## niobium molybdenum germanide (Nb2MoGe6) (space group C222), (001) face, slab thickness = 20.1 Å
PET-OMat-S (machine-learned potential) results
E_surf: 1.30 J/m²